Q: What does r²SCAN give for Mg on Hf's site next to N on O's site in monoclinic HfO2 [P21/c] (charge +2, at a 3-fold site of O, C1 symmetry, local vibrational mode: the highest of 2, mainly a stretch of O-N)?
A: The proportion of the vibrational mode's kinetic energy localised on the nitrogen of the defect is 0.53, the fractional contribution to the kinetic energy of the mode from one oxygen atom located 1.32 Å from the defect nitrogen is 0.39 and the fractional contribution to the kinetic energy of the mode from one oxygen atom located 1.38 Å from the defect nitrogen is 0.08.

Q: What does r²SCAN give for carbon on the silicon site neighboring nitrogen on the oxygen site in low quartz (SiO2) (charge 0, C1 symmetry, local vibrational mode: the 3rd highest of 4, in a phonon gap) (remark: may lie within the host's longitudinal optical band)?
A: The proportion of the vibrational mode's kinetic energy localised on the carbon of the defect is 0.25, the proportion of the vibrational mode's kinetic energy carried by an O neighbour 1.40 Å away from the C of the defect (greatest share of 3 such neighbours) is 0.24, the mode KE fraction on one nearby Si is 0.18, the proportion of the vibrational mode's kinetic energy localised on the nitrogen of the defect is 0.10, the mode kinetic energy fraction on O at 1.40 Å from the defect C atom (2nd highest value among 3 such neighbors) is 0.06 and the fraction of the mode's kinetic energy on an O atom 1.40 Å from the defect's C (3rd largest fraction among 3 such atoms) is 0.05.

Q: What does r²SCAN give for interstitial boron in diamond cubic Si (charge -1, C1 but nearly Cs symmetry, local vibrational mode: the highest of 3)?
A: The proportion of the vibrational mode's kinetic energy localised on the boron of the defect is 0.83, the squared amplitude of the normalized mass-weighted eigenvector on a Si atom 1.94 Å from the defect B is 0.09, the squared amplitude of the normalized mass-weighted eigenvector on a Si atom 2.00 Å from the defect B is 0.06 and the angle of the mode eigenvector to a ⟨111⟩ axis at the defect's boron atom is 5 degrees.

Q: What does r²SCAN give for a missing gallium atom neighboring interstitial hydrogen in hexagonal GaN (charge -2, Cs symmetry, local vibrational mode: the 3rd highest of 4, a bend or wag of H across its bond to N)?
A: The proportion of the vibrational mode's kinetic energy localised on the hydrogen of the defect is 0.90, the fractional contribution to the kinetic energy of the mode from one nitrogen atom located 1.03 Å from the defect hydrogen is 0.09 and the tilt of the defect H atom's oscillation direction away from the c-axis is 86 degrees.

Task: estimate the r²SCAN result for carbon on the oxygen site neighboring a missing oxygen atom in beta-Ga2O3 (charge -2, at a 4-fold site of O and a 3-fold site of O, C1 symmetry, local vibrational mode: the only one, mainly a stretch of Ga-C).
Answer: proportion of the vibrational mode's kinetic energy localised on the carbon of the defect 0.89 and squared amplitude of the normalized mass-weighted eigenvector on a Ga atom 1.87 Å from the defect C 0.04

Q: What does r²SCAN give for interstitial hydrogen neighboring an oxygen self-interstitial in monoclinic HfZrO4 [Pc, monoclinic] (polar orthorhombic phase, Hf and Zr in alternate (001) planes, charge +1, at a 3-fold site of O, C1 symmetry, local vibrational mode: the 4th highest of 4, a bend or wag of H across its bond to O) (remark: may lie within the host's longitudinal optical band)?
A: The proportion of the vibrational mode's kinetic energy localised on the hydrogen of the defect is 0.82 and the fractional contribution to the kinetic energy of the mode from one oxygen atom located 0.97 Å from the defect hydrogen is 0.03.

Task: estimate the r²SCAN result for N on O's site next to interstitial H in HfSiO4 [I41/amd] (charge +2, C1 symmetry, local vibrational mode: the 3rd highest of 4, an asymmetric O-N-Si stretch, in a phonon gap).
Answer: proportion of the vibrational mode's kinetic energy localised on the nitrogen of the defect 0.53, fractional contribution to the kinetic energy of the mode from one oxygen atom located 1.51 Å from the defect nitrogen 0.22, proportion of the vibrational mode's kinetic energy localised on the hydrogen of the defect 0.10, squared amplitude of the normalized mass-weighted eigenvector on a Si atom 1.83 Å from the defect N 0.06 and tilt of the defect N atom's oscillation direction away from the c-axis 81 degrees

Task: estimate the r²SCAN result for interstitial hydrogen neighboring an oxygen self-interstitial in monoclinic ZrO2 [P21/c, monoclinic] (charge -1, C1 symmetry, local vibrational mode: the 2nd highest of 3, a bend or wag of H across its bond to O).
Answer: proportion of the vibrational mode's kinetic energy localised on the hydrogen of the defect 0.94 and proportion of the vibrational mode's kinetic energy localised on the oxygen of the defect 0.03

Q: What does r²SCAN give for carbon on the silicon site neighboring phosphorus on the silicon site in β-Si3N4 (charge 0, C1 symmetry, local vibrational mode: the 3rd highest of 4, mostly of atoms other than the defect's P and C, in a phonon gap)?
A: The kinetic energy distribution (KED) fraction for the more strongly contributing of 2 N atoms located 1.46 Å from the defect C is 0.39, the mode KE fraction on one nearby Si is 0.08, the kinetic energy distribution (KED) fraction for the more strongly contributing of 2 N atoms located 1.69 Å from the defect P is 0.07, the fractional contribution to the mode's kinetic energy from the smaller contributor of 2 nitrogen atoms 1.69 Å from the defect's phosphorus is 0.07, the proportion of the vibrational mode's kinetic energy localised on the phosphorus of the defect is 0.04 and the fractional contribution to the kinetic energy of the mode from one nitrogen atom located 1.45 Å from the defect carbon is 0.04.

Task: estimate the r²SCAN result for N on Ge's site in diamond-cubic Ge [Fd-3m] (at the measured lattice, charge +1, Td symmetry, local vibrational mode: the only one, 3-fold degenerate).
Answer: proportion of the vibrational mode's kinetic energy localised on the nitrogen of the defect 0.89, squared amplitude of the normalized mass-weighted eigenvector on a Ge atom 2.14 Å from the defect N, largest of 4 such values 0.02, squared amplitude of the normalized mass-weighted eigenvector on a Ge atom 2.14 Å from the defect N, 2nd largest of 4 such values 0.02, squared amplitude of the normalised mass-weighted eigenvector on a Ge atom 2.14 Å from the defect N, 3rd largest of 4 such values 0.02 and 4th highest kinetic energy distribution (KED) fraction among the 4 germanium atoms 2.14 Å from the defect's nitrogen 0.02

Task: estimate the r²SCAN result for carbon on the aluminum site in wurtzite AlN [P63mc, hexagonal] (charge +1, C3v symmetry, local vibrational mode: the only one, mostly of atoms other than the defect's C, in a phonon gap).
Answer: fractional contribution to the kinetic energy of the mode from one nitrogen atom located 1.57 Å from the defect carbon 0.20, proportion of the vibrational mode's kinetic energy localised on the carbon of the defect 0.09, proportion of the vibrational mode's kinetic energy carried by an N neighbour 1.58 Å away from the C of the defect (greatest share of 3 such neighbours) 0.07, mode kinetic energy fraction on N at 1.58 Å from the defect C atom (2nd highest value among 3 such neighbors) 0.07 and fraction of the mode's kinetic energy on an N atom 1.58 Å from the defect's C (3rd largest fraction among 3 such atoms) 0.07

Task: estimate the r²SCAN result for interstitial C next to interstitial O in 4H-SiC [P63mc] (4H polytype, charge +1, Cs symmetry, local vibrational mode: the 3rd highest of 4).
Answer: proportion of the vibrational mode's kinetic energy localised on the oxygen of the defect 0.61, squared amplitude of the normalized mass-weighted eigenvector on a C atom 1.47 Å from the defect O 0.09, proportion of the vibrational mode's kinetic energy localised on the carbon of the defect 0.09, squared amplitude of the normalized mass-weighted eigenvector on a Si atom 1.66 Å from the defect O 0.07, fraction of the mode's kinetic energy on one C atom 1.43 Å from the defect C atom 0.05 and squared amplitude of the normalized mass-weighted eigenvector on a Si atom 1.72 Å from the defect C 0.03

Q: What does r²SCAN give for interstitial H next to interstitial H in zinc-blende SiGe [F-43m] (an ordered alloy, charge 0, C2v symmetry, local vibrational mode: the 3rd highest of 4, mainly a rattling of the whole H2 molecule)?
A: The fraction of the mode's kinetic energy on one of the two H atoms of the defect is 0.56, the fraction of the mode's kinetic energy on the other of the two defect H atoms is 0.41 and the tilt of the oscillation direction away from ⟨111⟩ for one of the two H atoms of the defect complex is 11 degrees.

Q: What does r²SCAN give for carbon on the arsenic site neighboring interstitial hydrogen in zinc-blende GaAs [F-43m, cubic] (charge 0, C3v symmetry, local vibrational mode: the highest of 4, mainly a stretch of C-H)?
A: The proportion of the vibrational mode's kinetic energy localised on the hydrogen of the defect is 0.93, the proportion of the vibrational mode's kinetic energy localised on the carbon of the defect is 0.07 and the angle of the mode eigenvector to a ⟨111⟩ axis at the defect's hydrogen atom is 0 degrees.

Q: What does r²SCAN give for carbon on the sulfur site neighboring interstitial hydrogen in molybdenite (MoS2) [P63/mmc, hexagonal] (2H polytype, at the measured lattice, charge -1, C3v symmetry, local vibrational mode: the 5th highest of 5, mostly of atoms other than the defect's H and C, in a phonon gap)?
A: The squared amplitude of the normalized mass-weighted eigenvector on a Mo atom 2.12 Å from the defect C, largest of 3 such values is 0.18, the squared amplitude of the normalized mass-weighted eigenvector on a Mo atom 2.12 Å from the defect C, 2nd largest of 3 such values is 0.17 and the squared amplitude of the normalised mass-weighted eigenvector on a Mo atom 2.12 Å from the defect C, 3rd largest of 3 such values is 0.15.

Task: estimate the r²SCAN result for S on O's site next to Sn on Zn's site in wurtzite ZnO [P63mc] (charge +2, C3v symmetry, local vibrational mode: the 2nd highest of 2 found about its light atoms, 2-fold degenerate, in a phonon gap) (remark: further local modes may be missing).
Answer: proportion of the vibrational mode's kinetic energy localised on the sulfur of the defect 0.75, squared amplitude of the normalized mass-weighted eigenvector on a Zn atom 2.29 Å from the defect S, largest of 3 such values 0.06, squared amplitude of the normalized mass-weighted eigenvector on a Zn atom 2.29 Å from the defect S, 2nd largest of 3 such values 0.06 and squared amplitude of the normalised mass-weighted eigenvector on a Zn atom 2.29 Å from the defect S, 3rd largest of 3 such values 0.06